First-principles data

Within GW (G0W0 from r2SCAN), the (100) surface of Ca2B2SiO7 (P-421m) (7.1 Å film) (remark: doubtful) is found to have a calculated smallest direct gap of 7.302 eV. Within r²SCAN, a neutral K-on-In antisite in K2NaInAs2 (C2/c) (24-atom cell) is found to have a mean outward shift of the defect site's first shell of neighbours of 0.311 Å and a largest shift of a host atom of 0.352 Å. Within vdW-DF3-opt1, a film, in (110) orientation, of Cu<sub>2</sub>RhHf<sub>3</sub> (parent-cubic {110} orientation, thickness of about 9 Å, with replacement of the outermost copper by silver) is found to have a work function of 4.4 eV. A neutral vacant Zn site (next to 2 S and 2 Se) in orthorhombic Zn<sub>4</sub>SSe<sub>2</sub>Te (Amm2) (32-atom host supercell) was studied in HSE06, where its calculated widest gap near the Fermi level equals 2.050 eV and its calculated gap between filled and empty levels equals 0.000 eV. A sheet of BiInTe3 (P21/m) (1 layer) was studied in HSE06+D3, where its ionization potential equals 5.5 eV. Within HSE06, the (100) surface of Sr2TiO3F2 (P4/nmm) (7.5 Å film) is found to have an ionization potential of 6.6 eV. monoclinic gadolinium orthoniobate(010) surface (5.5 Å thick film) was studied in PBEsol, where its electron affinity equals 4.3 eV. Within optB88-vdW, a two-dimensional (2D) nanosheet of ε-indium(II) selenide (P-6m2) (layer count 1) is found to have a hole mass (harmonic mean over directions) of 3.879 m_e. Within rev-vdW-DF2, rhombohedral CaSrBa<sub>2</sub> (R3m) is found to have a density of states within about 0.2 eV of the Fermi level of 1.303 states/eV per atom and a mean Fermi velocity of 2.452 10⁵ m/s. Within PBEsol, tetragonal AlCu<sub>2</sub>AgS<sub>4</sub> (I-42m) is found to have a density of states within about 0.4 eV of the Fermi level of 0.615 states/eV per atom. Within r²SCAN, neutral antisite Cd on the Hg sublattice (next to 3 S and 1 Te) in rhombohedral HgCdSTe (R3m) (32-atom host supercell) is found to have a mean outward shift of the defect site's first shell of neighbours of -0.020 Å and a largest shift of a host atom of 0.038 Å. Within LDA, a neutral vacant Ge site (site 1 of 3) in monoclinic SiGe (P2<sub>1</sub>/m) (48-atom host supercell) is found to have a calculated gap between filled and empty levels of 0.000 eV. Within PBEsol, monoclinic Au<sub>3</sub>AgCa<sub>2</sub>Si<sub>2</sub>S<sub>8</sub> (P2) is found to have a volume of 22 Å³ per atom. Within r2SCAN-L, trigonal InMgCa (P31m) is found to have a density of states within about 0.4 eV of the Fermi level of 0.578 states/eV per atom. Within HISS+SOC, trigonal SnPb<sub>2</sub>Se<sub>2</sub>Te (P3m1) is found to have a calculated widest gap near the Fermi level of 0.409 eV and a calculated gap between filled and empty levels of 0.409 eV. Rh replacing In (site 1 of 2) in cubic indium sesquioxide (1 out of 16) was studied in PBE0 (remark: doubtful), where its calculated widest gap near the Fermi level equals 2.547 eV. Experiment gives undoped In2O3 (cubic, Ia-3) a band gap of 2.8 eV.